DFT results

Crystal  Symmetry  System  Method  Computed band gap E_g [eV]
tetragonal TaMgN2(101) slab  #141  7.7 Å film  DFT-PBEsol  0.0
tetragonal uranium nitride chloride(100) slab  #129  3.8 Å film  MS1  0.2
monoclinic TiHf3Mg2O10  #8  -  DFT-HSE06  5.0
tetragonal RuBaAsF  #129  -  OFR2  0.0
Ir8Fe3  -  thin film exposing the (100) face, about 8 Å thick ({510} on the underlying cubic axes), with Co for the outermost Ir  DFT-HSE06  0.0
monoclinic IrAsTe(001) slab  #14  9.3 Å film  DFT-HSE06  0.6
Sm6O6TeS2  P-31m  -  rMS-RPBEl  0.0
HfTeSe4  P2/m  sheet, 3 layers  HSE06+D3(BJ)  1.3
monoclinic Ga2AgLa8(010) slab  #12  7.7 Å film  DFT-r2SCAN  0.0
hexagonal Co3Mn(11-20) slab  #187  4.9 Å film  DFT-HSE06  0.0
MnPt4Ni5  P4/m  (110) surface, 8.4 Å film  PBEsol+DMFT  0.0
tetragonal PtSe(101) slab  #84  9.6 Å film  DFT-r2SCAN  0.4